Simulation summary

[PBEsol on HSE06 geometries] α-quartz SiO2 (#154), substitutional C impurity at the O site next to a substitutional Mg impurity at the Si site, charge -1, spin 1/2, about C1 symmetry, nucleus: O with 2 Si at 1.60 to 1.65 Å, 2.83 Å from the atom with the most spin: a_iso(¹⁷O) = -6.98 MHz, A_dip(¹⁷O) (A∥ = A_iso + 2A_dip) = -1.46 MHz, e²qQ/h for ¹⁷O = -5.66 MHz, atomic spin population (Voronoi partitioning) = 0.011 electrons
[HSE06] monoclinic HfO2 (#14), substitutional S impurity at the O site, charge -1, spin 1/2, on the O site with 3 Hf at a mean 2.08 Å, about C1 symmetry, nucleus: O with 3 Hf at 2.02 to 2.15 Å, 2.15 Å from the atom with the most spin: a_iso(¹⁷O) = -2.37 MHz, A_dip(¹⁷O) (A∥ = A_iso + 2A_dip) = -2.41 MHz, e²qQ/h for ¹⁷O = 1.66 MHz, asymmetry parameter η = 0.68, atomic spin population (Voronoi partitioning) = 0.053 electrons, p-orbital spin population in the atom's PAW sphere = 0.003 electrons